Calculated properties

At the r2SCAN level, ScTiNb in P4/nmm shows an occupation n_3d per Sc atom of 1.8, an occupied Sc 3d band center relative to the Fermi level of -0.86 eV, an occupation n_3d per Ti atom of 2.8, an occupied Ti 3d band center relative to the Fermi level of -1.05 eV, an occupation n_4d per Nb atom of 4.4 and an occupied Nb 4d band center relative to the Fermi level of -1.68 eV. According to r2SCAN+U, NiSnTeO6 in P-31c has an occupation n_3d per Ni atom of 8.2, a VBM-referenced center of mass of the occupied Ni 3d partial DOS of -2.25 eV, an occupation n_5s per Sn atom of 0.6, a VBM-referenced center of mass of the occupied Sn 5s partial DOS of -7.34 eV, an occupation n_5p per Sn atom of 0.9 and a VBM-referenced center of mass of the occupied Sn 5p partial DOS of -4.96 eV. According to r2SCAN, CsTmMo2O8 in P-3m1 has an occupation n_5p per Cs atom of 6.0, a VBM-referenced center of mass of the occupied Cs 5p partial DOS of -5.37 eV, an occupation n_5d per Tm atom of 1.1, a VBM-referenced center of mass of the occupied Tm 5d partial DOS of -2.41 eV, an occupation n_4d per Mo atom of 3.4 and a VBM-referenced center of mass of the occupied Mo 4d partial DOS of -3.20 eV. At the r2SCAN level, TbV4Fe8 in I4/mmm shows an occupation n_5d per Tb atom of 2.5, an occupied Tb 5d band center relative to the Fermi level of -2.39 eV, an occupation n_3d per V atom of 3.9, an occupied V 3d band center relative to the Fermi level of -2.11 eV, an occupation n_3d per Fe atom of 6.8 and an occupied Fe 3d band center relative to the Fermi level of -2.63 eV. According to r2SCAN, HfZrTiNi2Pd2As4 in Pm has an occupation n_5d per Hf atom of 3.0, an occupied Hf 5d band center relative to the Fermi level of -3.30 eV, an occupation n_4d per Zr atom of 3.1, an occupied Zr 4d band center relative to the Fermi level of -3.08 eV, an occupation n_3d per Ti atom of 2.9 and an occupied Ti 3d band center relative to the Fermi level of -2.26 eV. According to r2SCAN, Ca2ZnPtO6 in P21/c has an occupation n_3d per Zn atom of 9.9, an occupied Zn 3d band center relative to the Fermi level of -4.86 eV, an occupation n_5d per Pt atom of 7.1, an occupied Pt 5d band center relative to the Fermi level of -5.07 eV, an occupation n_2p per O atom of 5.1 and an occupied O 2p band center relative to the Fermi level of -2.65 eV. At the r2SCAN level, Eu2TiF8 in C2/m shows an occupation n_2p per F atom of 5.5 and an occupied F 2p band center relative to the Fermi level of -6.30 eV. According to r2SCAN, thoria in Pnma has an occupation n_6d per Th atom of 1.3, a VBM-referenced center of mass of the occupied Th 6d partial DOS of -2.75 eV, an occupation n_5f per Th atom of 0.6, a VBM-referenced center of mass of the occupied Th 5f partial DOS of -1.65 eV, an occupation n_2p per O atom of 4.7 and a VBM-referenced center of mass of the occupied O 2p partial DOS of -1.83 eV. At the r2SCAN level, Ta5Si3B in P63/mcm shows an occupation n_5d per Ta atom of 4.2, an occupied Ta 5d band center relative to the Fermi level of -3.34 eV, an occupation n_3p per Si atom of 2.9, an occupied Si 3p band center relative to the Fermi level of -4.33 eV, an occupation n_2p per B atom of 2.5 and an occupied B 2p band center relative to the Fermi level of -4.04 eV. According to r2SCAN, CaTaNb2O8 in Cmmm has an occupation n_5d per Ta atom of 2.3, an occupied Ta 5d band center relative to the Fermi level of -6.80 eV, an occupation n_4d per Nb atom of 2.6, an occupied Nb 4d band center relative to the Fermi level of -5.89 eV, an occupation n_2p per O atom of 4.9 and an occupied O 2p band center relative to the Fermi level of -5.30 eV. At the r2SCAN level, LaFe9Si4 in I4/mcm shows an occupation n_5d per La atom of 2.4, an occupied La 5d band center relative to the Fermi level of -2.57 eV, an occupation n_4f per La atom of 0.2, an occupied La 4f band center relative to the Fermi level of -1.74 eV, an occupation n_3d per Fe atom of 6.8 and an occupied Fe 3d band center relative to the Fermi level of -2.67 eV. At the r2SCAN level, ScRh2Si in I4/mmm shows an occupation n_3d per Sc atom of 1.9, an occupied Sc 3d band center relative to the Fermi level of -3.24 eV, an occupation n_4d per Rh atom of 8.4, an occupied Rh 4d band center relative to the Fermi level of -3.26 eV, an occupation n_3p per Si atom of 2.9 and an occupied Si 3p band center relative to the Fermi level of -4.47 eV. At the r2SCAN level, Cu2AgZn8 in C2/m shows an occupation n_3d per Cu atom of 9.8, an occupied Cu 3d band center relative to the Fermi level of -3.63 eV, an occupation n_4d per Ag atom of 9.8, an occupied Ag 4d band center relative to the Fermi level of -5.90 eV, an occupation n_3d per Zn atom of 10 and an occupied Zn 3d band center relative to the Fermi level of -8.07 eV. At the r2SCAN level, ordered Mg0.2Zn0.8Cu3 in P4/mmm shows an occupation n_3d per Cu atom of 9.8, an occupied Cu 3d band center relative to the Fermi level of -3.23 eV, an occupation n_3d per Zn atom of 10 and an occupied Zn 3d band center relative to the Fermi level of -7.73 eV. According to r2SCAN, Ni8GaAs2 in Immm has an occupation n_4s per As atom of 1.6, an occupied As 4s band center relative to the Fermi level of -12.95 eV, an occupation n_4p per As atom of 3.8 and an occupied As 4p band center relative to the Fermi level of -5.63 eV. At the r2SCAN+rVV10 level, C3H3F3N4 in P21/c shows an occupation n_2p per C atom of 1.8, a VBM-referenced center of mass of the occupied C 2p partial DOS of -6.78 eV, an occupation n_1s per H atom of 0.5, a VBM-referenced center of mass of the occupied H 1s partial DOS of -7.95 eV, an occupation n_2p per N atom of 3.7 and a VBM-referenced center of mass of the occupied N 2p partial DOS of -4.88 eV.